Simulation summary

Task: estimate the r²SCAN result for Pd6Ag3Sb (space group P21/m).
Answer: net magnetic moment μ 0.00 μ_B/atom

Q: What does r²SCAN give for orthorhombic LaGaO3 (space group Pnma, #62)?
A: The shear modulus of elasticity is 89 GPa and the Young's modulus of elasticity is 229 GPa.

Task: estimate the r²SCAN+rVV10 result for monoclinic Rb3TbI6 (space group C2, #5) (remark: 4f moments left out).
Answer: net magnetic moment μ 0.00 μ_B/atom

Task: estimate the r²SCAN result for monoclinic CuBTeSe (space group Cc, #9).
Answer: K0 85 GPa

Task: estimate the r²SCAN result for sulvanite-type Cu3VSe4 (temperature: 600, carriers: electrons, doping: 19).
Answer: electron mobility μe at 600 K along the second-highest-mobility axis (AMSET) 10 cm²/Vs, polar optical phonon (POP) fraction of intrinsic electron scattering at 600 K 71 %, inverse electron lifetime due to polar phonons in the impurity-free crystal at 600 K 46.3 per ps, AMSET carrier mobility at an n-type doping level of 10¹⁹ cm⁻³ and T = 600 K 6 cm²/Vs, electrical conductivity at an electron concentration of 10¹⁹ cm⁻³ and 600 K (AMSET) 10 S/cm and maximum n-type power factor along the best axis at 600 K (AMSET) 13.3 μW/(cm K²)

Task: estimate the r²SCAN result for tetragonal Ti4SnSb (space group I4mm, #107).
Answer: net magnetic moment μ 0.00 μ_B/atom

Q: What does G0W0@r²SCAN give for beta-Si3N4 (space group P63/m, #176)?
A: The calculated minimum direct band gap (G0W0+SOC) is 6.98 eV and the calculated difference between the direct and fundamental band gaps (G0W0+SOC) is 0.23 eV.

Task: estimate the r²SCAN+rVV10 result for a (110)-oriented orthorhombic Sr2SnSe4 surface (space group Ama2, #40).
Answer: surface energy per unit area 0.43 J m⁻²